Computed values

Crystal; Case; Functional; Remark; Bond length Zr-N [Å]; Shortest bond length Zr-C [Å]; Longest bond length Zr-C [Å]; Shortest bond length Zr-O (to the surface) [Å]; Longest bond length Zr-O (to the surface) [Å]; Height above the adsorbate-free surface's top heavy atom [Å]
amorphous InGaZnO4 surface at a coverage of 6.9 OH per nm²; "Zr atom (in C7H11NZr; bonded to N and 5 C, and to 3 O of the surface) of the adsorbed product of the step O-H* + O-Zr(C5H5)(NMe2)2* → (O)2Zr(C5H5)(NMe2)* + HNMe2 (earlier: ZrCp(NMe2)3 binds at O-H and loses NMe2 as HNMe2), surface coverage 0.86 nm⁻²"; r2SCAN+rVV10; "one small patch, and a learned potential made the glass; the surface is metastable, as it has a lower form; the product may have lower forms"; 2.42; 2.53; 2.59; 1.88; 2.27; 0.6